1. bare Ir(111) surface, ordered monolayer of the sulfonic acid C6H6O3S (R-SO3H → RSO3* + ½ H2, R = phenyl): optB88-vdW on rev-vdW-DF2 geometries (remark: this kind of calculation missed its lab check) grafting density giving the lowest per-molecule energy (of 3.93, 4.49 and 5.24) 5.24 molecules/nm²
2. bare NiAl(110), ordered monolayer of the amine C6H7N (R-NH2 → RNH2*, R = phenyl): rev-vdW-DF2 (remark: this kind of calculation missed its lab check) most favorable packing density by energy per molecule (3.46 or 4.33) 3.46 molecules/nm²
3. bare tetragonal SrTiO3(001), TiO2-ended, ordered monolayer of the phosphonic acid C12H27O3P (R-PO(OH)2 → RPO3H* + H*, R = dodecyl, H* on a surface anion): optB88-vdW on rev-vdW-DF2 geometries (remark: this kind of calculation missed its lab check; at one density or more, a proton has passed between the heads, so the equation gives their average form) grafting density giving the lowest per-molecule energy (of 2.2, 3.3 and 4.95) 3.30 molecules/nm²
4. β-Si3N4(0001) surface with 6.0 OH/nm² and 6.0 NH/nm², ordered monolayer of the silanetriol C11H24O3Si (O-H* + R-Si(OH)3 → O-Si(OH)2R* + H2O, R = undec-10-enyl): rev-vdW-DF2 (remark: this kind of calculation missed its lab check; the silanes aren't cross-linked) most favorable packing density by energy per molecule (2 or 4) 2.00 molecules/nm²
5. bare monoclinic ZrO2(-111), ordered monolayer of the phosphonic acid C11H26NO3P (R-PO(OH)2 → RPO3H* + H*, R = 11-aminoundecyl, H* on a surface anion): r²SCAN+rVV10 on rev-vdW-DF2 geometries (remark: this kind of calculation missed its lab check; at one density or more, a proton has passed between the heads, so the equation gives their average form; at one density or more, protons moved, so the layer isn't quite the equation's product) most favorable packing density by energy per molecule (2.25 or 4.51) 2.25 molecules/nm²
6. bare TiC(100), ordered monolayer of the thiol C10H5F17S (R-SH → RS* + ½ H2, R = 1H,1H,2H,2H-perfluorodecyl): r²SCAN+rVV10 on rev-vdW-DF2 geometries (remark: this kind of calculation missed its lab check) grafting density giving the lowest per-molecule energy (of 2.68, 3.06 and 3.57) 2.68 molecules/nm²